Computed values

formula & symmetry & system & theory & remark & result \\
\hline
bare TiN(100) & - & Zr atom (in C9H17N2Zr; bonded to 2 N and 5 C, and to N of the surface) of the adsorbed product of the step ZrCp(NMe2)3 → Zr(C5H5)(NMe2)2* + NMe2*, coverage 0.86 per nm² & r2SCAN+rVV10 & the program warned about the relaxation's electronic state; the product may have lower forms & internuclear distance of the zirconium-nitrogen bond 2.22 Å; length of the shortest zirconium–carbon bond 2.50 Å; distance from Zr to its farthest bonded C neighbor 2.58 Å; Zr(adsorbate)-N(surface) bond distance 2.17 Å; height above the topmost non-hydrogen atom of the adsorbate-free surface 2.2 Å \\
Ti-substituted ZrO$_{2}$ with the tetragonal P42/nmc structure and an Ti cation fraction of 12.5% & - & coherent with the (001) plane of the polar phase at +2% biaxial strain, in its own most stable orientation, one SQS supercell (Zr$_{28}$Ti$_{4}$O$_{64}$) & r2SCAN+rVV10 & this method missed its lab check; the tetragonal cell is distorted, and is tetragonal only on average & energy referenced to the polar Pca21 film -2.4 meV per formula unit \\
Mo substituting for Ti at the coincidence interface of C54 TiSi2(001) with Si-terminated 3C-SiC(111) & - & one solute atom per 0.59 nm², matched at 3:7 surface cells, rotated by 10.7°, SiC strained by 1.6% and 1%, with a the shortest axis and c the longest & r2SCAN & not checked against measurements; an idealized interface, with no sites tried inside the SiC & solute segregation energy to the energetically preferred site from a substitutional site in bulk TiSi$_{2}$ (negative if bound) 0.07 eV \\
surface reaction CH$_{3}$C(O)$_{2}$CHC(CH$_{2}$)O_ads → CH$_{3}$C(O)$_{2}$CHC(CH)O_ads + H_ads on single-crystal Ir(100) & - & - & rev-vdW-DF2 & - & breaking C-H bond distance at the TS 1.49 Å; imaginary frequency of the transition state (magnitude, rigid slab) 780 cm⁻¹; q$_{Bader}$(ads) at the TS -1.31 e; ΔZPE‡ (forward) -0.15 eV \\
Ta (tantalum) & Im$\bar{3}$m, #229 & argon atoms randomly occupying tantalum lattice sites, c = 6.0/100 per lattice site & r2SCAN on PBEsol geometries & many defects may have changed form on relaxing & approximate Ta share of the projected DOS at the Fermi level 99 %; approximate Ar share of the projected DOS at the Fermi level 1 % \\
amorphous In-Ga-Zn-O (In:Ga:Zn = 3:1:1) & - & O atom (bonded to 2 In, 1 Ga and 1 Zn at 1.94 to 2.27 Å), pristine, quenched model 7 & LAK on r2SCAN geometries & such values missed their lab check; a learned potential made the glass; the sign means little, as η is near 1 & oxygen-17 quadrupolar coupling C_Q 1.85 MHz \\
cubic indium oxide & - & complex of an indium-site vacancy and a substitutional gallium impurity at the indium site, lowest-energy structure taken separately for each charge & DD-r2SCAN & its two charges lie on unlike sites or axes; not checked against measurements & charge-state transition level (−/3−) referenced to the VBM 2.69 eV; ∂(ε(-1/-3) − E$_{VBM}$)/∂P 28 meV/GPa; pressure coefficient of the (-1/-3) transition level relative to the conduction band, as depth below the CBM 7 meV/GPa \\
zinc-blende Si$_{0.5}$Ge$_{0.5}$ & F$\bar{4}$3m, #216 & substitutional tantalum impurity at the silicon site, an ordered alloy, charge 0, spin 1/2, about D2d symmetry, nucleus: Si with 4 Ge at 2.39 to 2.41 Å, 3.97 Å from the atom with the most spin, mean of 8 alike & HSE06 & the isotropic part lacks core polarization & ²⁹Si A-tensor principal component of least magnitude -30.6 MHz; ²⁹Si hyperfine parameter A$_{2}$ (principal values ordered by magnitude) -30.7 MHz; largest-magnitude principal value of the ²⁹Si hyperfine tensor -34.4 MHz \\
diamond-cubic Ge & Fd-3m & Ir on Ge's site, neutral, 1 unpaired electron & PBEsol (partly with r2SCAN force constants) + T-matrix and Boltzmann transport & the same calculation in r2SCAN missed its lab check; leaves out scattering by the defect's spin or reorientation; from a small supercell, whose images affect the defect strongly; the host's gap nearly or wholly closes in this functional; sensitive to a small gap between the defect's levels & lattice thermal conductivity at 300 K for a defect concentration of 1 × 10¹⁷ cm⁻³ 49.8 W/m-K; phononic thermal conductivity at 300 K with 1 × 10¹⁸ defects per cubic centimeter 48.7 W/m-K; phonon contribution to the thermal conductivity at 300 K with 1 × 10¹⁹ defects per cm³ 42.2 W/m-K; lattice contribution to the thermal conductivity at 300 K with 1 × 10²⁰ defects per cm³ 25.8 W/m-K; lattice thermal conductivity (LTC) with 1 × 10^21 defects/cm^3 at T = 300 K 10.1 W/m-K \\
CH2CH2OH adsorbed on Ru(0001) precovered with 3.1 Me-amd per nm² & - & 1.59 nm² cell, Me-amd: N,N'-dimethylacetamidinate & optB88-vdW//rev-vdW-DF2 & the same calculation in rev-vdW-DF2 missed its lab check on clean surfaces & formation energy (gas-phase references: CH$_{4}$, H$_{2}$O, H$_{2}$) 2.28 eV \\
3C-SiC (space group F-43m) doped with 3.0×10²¹ cm⁻³ In occupying 6.25% of the C sites & - & periodic charge-neutral doping, pristine r2SCAN lattice constants, SOC not included & LAK on r2SCAN geometries & not checked against measurements; the valence band edge is ill-defined & theoretical band centre of the majority-spin In p impurity band in the band gap above the VBM 1.31 eV; theoretical bottom of the majority-spin indium p level in the gap above the valence band edge 0.86 eV; theoretical E$_{top}$(In p, majority spin, in gap) − E$_{VBM}$ 1.74 eV; occupancy of the majority-spin In p level in the band gap 100 %; In character of the majority-spin In p level in the band gap 32 % \\
InAl3As4 & P-43m & Ir on Al's site, an ordered alloy & r2SCAN with HSE06 band edges & such peaks were too low in GaN & luminescence peak if a centre of charge +1 captures an electron radiatively 1.25 eV \\